First-principles data

C4H15B11Br6Pb [P-1] by HSE06+D3 -> atomic volume 14.0 Å^3/atom
La2Hf2O5Se2 [I4/mmm], -1.5% isotropic strain within the (001) plane by r2SCAN -> electron band mass 0.56 m_e